formula; symmetry; functional; remark; highest zone-center phonon [cm-1]
B₂Cl₃I₃; Pm; PET-OMat-S+D3(BJ) (machine-learned potential); without LO-TO splitting; 909
MnCoPtAl; F4̄3m; MACE-MPA-0 (machine-learned potential); without LO-TO splitting; 288